Simulation summary

r²SCAN predicts that Hf₃C₂Sb in P6₃/mmc, hexagonal (+0.75% biaxial strain parallel to (0001)) has a unit cell dimension a of 3.386 angstrom, a lattice parameter c of 19.04 angstrom, a D_calc of 11.97 g/cm^3, an avg. NN distance rNN of 2.400 angstrom, a shortest Hf nearest-neighbour distance of 2.255 angstrom and a maximum first-shell bond length around hafnium of 2.384 angstrom.